Simulation summary

an adatom of Ti on free-standing monolayer TiS3 by hybrid DFT (HSE06) (remark: depends on the cell's size; the same atoms are lower as another defect; not checked against measurements) => binding energy of the free neutral atom to the sheet (positive if bound) 4.60 eV
F-modified Ge(100) (1.6 F atoms/nm² added to the clean p(2×2) buckled-dimer surface), recoil ejection of F from the surface, PKA: outermost F with 1 F–Ge bond to the surface, E<sub>PKA</sub> = 5.173 eV, direction: outward normal, cell: 1.28 nm², temperature: 0 K, one trajectory by r2SCAN molecular dynamics => magnetisation integrated within the F's atomic spheres at t = 7.8 fs 0.00 μB, magnetisation integrated within the F's atomic spheres at t = 17.3 fs 0.00 μB, magnetisation integrated within the F's atomic spheres at t = 27.1 fs 0.34 μB, magnetisation integrated within the F's atomic spheres at t = 41.23 fs 0.46 μB, magnetisation integrated within the F's atomic spheres at t = 57.56 fs 0.51 μB
a-In-Ga-O (cation ratio In:Ga = 1:2), O atom (neighbours Ga at 1.83 Å (which has 4 O), Ga at 1.85 Å (4 O), In at 2.09 Å (6 O); 3.5 Å from the defect) at an O vacancy (charge +2; the missing O was bonded to 1 In and 2 Ga; nearest metals In at 2.4 Å, Ga at 2.5 Å, Ga at 2.6 Å, Ga at 2.8 Å and Ga at 3.2 Å) by LAK on r2SCAN geometries (remark: such values missed their lab check; a learned potential made the glass; includes a lasting rearrangement of the glass) => ¹⁷O quadrupolar coupling constant C_Q 4.83 MHz, EFG asymmetry parameter η 0.25
gallium vacancy near the interface of an Al<sub>2</sub>O<sub>3</sub> layer on the Ga-terminated GaAs(001) surface, interface 1 (Al<sub>2</sub>O<sub>3</sub> on the upper cation-terminated (001) face of GaAs), 0.1 Å into GaAs, bonded to 2 As + 3 O by TASK (remark: one site in one model; a metastable level in HSE06; includes a wider rearrangement of the stack; not converged with the cell's size; the same calculation in HSE06 missed its lab check) => E<sub>t</sub> − E<sub>v</sub> (0/-1), GaAs 0.03 eV, E<sub>t</sub> − E<sub>v</sub> (-1/-2), GaAs 0.67 eV, E<sub>t</sub> − E<sub>v</sub> (-2/-3), GaAs 0.44 eV
otherwise hydrogen-terminated Si(110) surface, band of the rock of BH2 bonded to two Ge (mixed with the twist of BH2 bonded to two Ge; one mode per cell) at the reacting site after the step B2H6(g) → BH3* + BH3(g) (at two bonded surface atoms (bare Ge and bare Ge)), 1.3 nm² per periodic cell by DFT (PBEsol) (remark: not checked against measurements; the product may have lower forms) => infrared intensity per cell for polarization perpendicular to the surface 0.4 km/mol
amorphous mixed oxide of indium, gallium and zinc in the atomic proportions 2:3:1, Ga atom (bonded to 5 O; 3.95 Å from the defect) at an O vacancy (charge +2; the missing O was bonded to 1 In, 1 Ga and 1 Zn; nearest metals Zn at 2.3 Å, In at 2.4 Å, Ga at 2.6 Å, In at 3.0 Å and In at 3.2 Å) by HSE06 on r2SCAN geometries (remark: such values missed their lab check; a learned potential made the glass; includes a lasting rearrangement of the glass) => gallium-71 quadrupolar coupling C_Q -27.0 MHz
zinc blende Al0.67Sc0.33N with C on 2.08% of the anion sites and O on 2.08% of the anion sites, zero stress, one Al<sub>32</sub>Sc<sub>16</sub>CN<sub>46</sub>O special quasirandom structure (SQS) by DFT (PBEsol) (remark: not checked against measurements) => total energy difference with respect to the wurtzite phase 105.9 meV per formula unit
pristine Ir(111), ordered monolayer of the alkyne C10H18 (R-C≡CH → RCC* + ½ H2, R = octyl) by BEEF-vdW on rev-vdW-DF2 geometries (remark: this kind of calculation missed its lab check) => most favourable monolayer density in terms of energy per molecule (of 3.93, 4.49 and 5.24) 3.93 molecules/nm²